{"formula": "cubic Mo", "sg": "#229", "case": "atomic fluorine adsorbed on the (110) surface, unreconstructed vicinal (5 4 -1) surface, steps along [1-11], terrace width 11.5 Å, one F per 8.1 Å of step length, F at a step site, bound to 1 step-edge Mo", "xc": "PBEsol", "remark": "not checked against measurements; on a coarse k-mesh; may be a saddle", "energy above its best site at the step [eV]": 0.45}
{"formula": "cubic Rh", "sg": "#225", "case": "atomic oxygen adsorbed on the (111) surface, unreconstructed, with the B step (close-packed, with a triangular microfacet), on the vicinal (332) surface with terraces 12.3 Å wide, one O per 8.0 Å of step, with O at the step, in an hcp hollow, bonded to 2 Rh of the terrace and 1 Rh of the step's edge", "xc": "PBEsol", "remark": "not checked against measurements; on a coarse k-mesh; may be a saddle", "energy above its best site at the step [eV]": 0.31}
{"formula": "cubic Cu", "sg": "#225", "case": "atomic hydrogen adsorbed on the (111) surface, unreconstructed vicinal (557), A-type steps, 12.4 Å terraces, one H per 7.6 Å of step, H in an fcc site at the step, bound to 1 terrace and 2 step-foot Cu atoms", "xc": "PBEsol", "remark": "not checked against measurements; on a coarse k-mesh; may be a saddle", "energy above its best site at the step [eV]": 0.17}